Calculated properties

compound  case  theory  remark  C_Q(¹⁷O) [MHz]
a-InGaZnO4  O atom (bonded to 2 In and 1 Ga; 3.93 Å from the defect) at interstitial H (charge -1; as H on metal; nearest metals Zn at 1.7 Å, In at 1.9 Å, Zn at 2.7 Å, In at 2.9 Å and Ga at 3.3 Å)  HSE06 on r2SCAN geometries  such values missed their lab check; a learned potential made the glass; usually not the lowest form at this charge; includes a lasting rearrangement of the glass  6.01